Simulation summary

Formula & Space group & Case & Method & Average DOS within approximately ±0.4 eV of the Fermi level [states/eV per atom] \\
\hline
ZrTiSi & P4/nmm, #129 & superlattice with 1/1 periodicity & v2-sregTM & 0.847 \\